Computed values

At the r2SCAN meta-GGA level, PdPt3Ge4 in #6 shows an ε1 at 633 nm of 6.4 and an imaginary relative permittivity (2nk) at 633 nm of 21.
According to r2SCAN meta-GGA, La4MgGa3 in #123 has an ε1 at 633 nm of -2.2 and an imaginary relative permittivity (2nk) at 633 nm of 23.
According to r2SCAN meta-GGA, SrAgGa in #194 has an ε1 at 633 nm of -11 and an imaginary relative permittivity (2nk) at 633 nm of 7.8.
At the r2SCAN meta-GGA level, Ca2Ag3Zn4In in #115 shows an ε1 at 633 nm of -19 and an imaginary relative permittivity (2nk) at 633 nm of 8.3.
According to r2SCAN meta-GGA, MnCo2ZnN in #123 has an ε1 at 633 nm of 1.3 and an imaginary relative permittivity (2nk) at 633 nm of 16.
According to r2SCAN meta-GGA, Sc6GeSb2Te3 in #12 has an ε1 at 633 nm of 7.7 and an imaginary relative permittivity (2nk) at 633 nm of 12.
At the r2SCAN meta-GGA level, HfCrGe in #139 shows an ε1 at 633 nm of 1.2 and an imaginary relative permittivity (2nk) at 633 nm of 21.
At the r2SCAN meta-GGA level, Ta3Nb4Ni6 in #166 shows an ε1 at 633 nm of -2.7 and an imaginary relative permittivity (2nk) at 633 nm of 24.
According to r2SCAN meta-GGA, NiAu3 in #139 has an ε1 at 633 nm of -7.6 and an imaginary relative permittivity (2nk) at 633 nm of 19.
According to r2SCAN meta-GGA, BaPd2Zn in R-3m has an ε1 at 633 nm of -1.2 and an imaginary relative permittivity (2nk) at 633 nm of 8.7.
At the r2SCAN meta-GGA level, Nb2WCr in #123 shows an ε1 at 633 nm of 0.45 and an imaginary relative permittivity (2nk) at 633 nm of 23.
According to r2SCAN meta-GGA, La6NiSn2 in #225 has an ε1 at 633 nm of -3.2 and an imaginary relative permittivity (2nk) at 633 nm of 16.
According to r2SCAN meta-GGA, WNi6Zn in P4/mmm has an ε1 at 633 nm of -8.7 and an imaginary relative permittivity (2nk) at 633 nm of 38.
According to r2SCAN meta-GGA, Ag2GeP2 in #122 has an ε1 at 633 nm of 22 and an imaginary relative permittivity (2nk) at 633 nm of 2.9.
At the r2SCAN meta-GGA level, AgInGa2 in #12 shows an ε1 at 633 nm of -26 and an imaginary relative permittivity (2nk) at 633 nm of 28.
According to r2SCAN meta-GGA, Ir7Zn in #225 has an ε1 at 633 nm of -23 and an imaginary relative permittivity (2nk) at 633 nm of 30.
At the r2SCAN meta-GGA level, La2Ni in #63 shows an ε1 at 633 nm of -7.8 and an imaginary relative permittivity (2nk) at 633 nm of 19.
According to r2SCAN meta-GGA, LaInGa in #156 has an ε1 at 633 nm of 5.5 and an imaginary relative permittivity (2nk) at 633 nm of 15.
According to r2SCAN+rVV10, La5Bi4S in #71 has an ε1 at 633 nm of 9.5 and an imaginary relative permittivity (2nk) at 633 nm of 9.3.
According to r2SCAN meta-GGA, Pt3Ag4 in #12 has an ε1 at 633 nm of -8.5 and an imaginary relative permittivity (2nk) at 633 nm of 18.
According to r2SCAN+rVV10, Sc5AsTe5 in C2/m has an ε1 at 633 nm of 9.6 and an imaginary relative permittivity (2nk) at 633 nm of 6.9.
At the r2SCAN meta-GGA level, LaRuGa in #129 shows an ε1 at 633 nm of 5.5 and an imaginary relative permittivity (2nk) at 633 nm of 24.
According to r2SCAN meta-GGA, Sc2Ni2Be in #15 has an ε1 at 633 nm of -3.4 and an imaginary relative permittivity (2nk) at 633 nm of 16.
According to r2SCAN meta-GGA, beta-NiH has an ε1 at 633 nm of -4.8 and an imaginary relative permittivity (2nk) at 633 nm of 10.
According to r2SCAN meta-GGA, Y4Sc in I4/mmm has an ε1 at 633 nm of -0.99 and an imaginary relative permittivity (2nk) at 633 nm of 15.
At the r2SCAN meta-GGA level, TiNb2Ir9 in P4/mmm shows an ε1 at 633 nm of 24 and an imaginary relative permittivity (2nk) at 633 nm of 42.
According to r2SCAN meta-GGA, Cu2Au3Al in #65 has an ε1 at 633 nm of -13 and an imaginary relative permittivity (2nk) at 633 nm of 5.4.
According to r2SCAN meta-GGA, MgNiIn4 in #63 has an ε1 at 633 nm of -19 and an imaginary relative permittivity (2nk) at 633 nm of 32.
At the r2SCAN meta-GGA level, Hf2PdAl3 in P63/mmc shows an ε1 at 633 nm of 2.0 and an imaginary relative permittivity (2nk) at 633 nm of 20.
According to r2SCAN meta-GGA, Heusler YPd2Sn has an ε1 at 633 nm of -5.5 and an imaginary relative permittivity (2nk) at 633 nm of 13.
According to r2SCAN meta-GGA, NiPd4Zn3 in #123 has an ε1 at 633 nm of -5.3 and an imaginary relative permittivity (2nk) at 633 nm of 19.
At the r2SCAN meta-GGA level, Y3Mg3Rh2Au in #189 shows an ε1 at 633 nm of -1.7 and an imaginary relative permittivity (2nk) at 633 nm of 20.